formula & symmetry & case & functional & remark & result \\
\hline
unsupported 5-cation-layer HfO$_{2}$ (011) slab cleaved from the antipolar Pbca phase & - & orientation given in the axes of a 10.0 × 5.2 × 5.0 Å cell, both faces clean & one-shot HSE06 on r2SCAN+rVV10 orbitals and geometries & not checked against measurements; it may have no barrier to the lower form; only metastable; the k-mesh can miss a band edge & ionisation energy (mean of both faces) 7.31 eV; electron affinity (mean of both faces) 1.66 eV; theoretical band gap (counting any surface states) 5.65 eV \\
P63mc phase of ZnO incorporating 1.2×10²¹ Cd atoms per cm³ in place of 2.78% of its Zn atoms & - & neutral dopants in a periodic supercell, undoped r2SCAN lattice parameters, without SOC & TASK on r2SCAN geometries & not checked against measurements & shift of the valence band edge on doping (aligned at the host's cores) 0.021 eV; spectral weight kept by the valence band edge 98 %; share of the valence band edge on Cd 0.8 %; shift of the conduction band edge on doping (aligned at the host's cores) -0.039 eV; spectral weight kept by the conduction band edge 100 %; share of the conduction band edge on Cd 3.7 % \\
amorphous InGaZnO$_{4}$ surface at a coverage of 6.9 OH per nm² & - & surface Ga atom (bonded to 5 O; 1.8 Å below the surface's top heavy atom) & r2SCAN+rVV10 & one small patch, and a learned potential made the glass; the surface is metastable, as it has a lower form & shortest bond length Ga-O 1.91 Å; longest bond length Ga-O 1.97 Å \\
TiAl & P4/mmm & H trapped at a vacancy of Ti, H next to 3 Ti and 2 Al, including the vacancy's formation, H taken from H2 gas, removed Ti referred to the pure element & PBEsol on rescaled r2SCAN geometries & not checked against measurements; run without spin, though r2SCAN would give the crystal moments & solution energy (without zero-point energy) 1.50 eV; solution energy (with zero-point energy from r2SCAN) 1.54 eV \\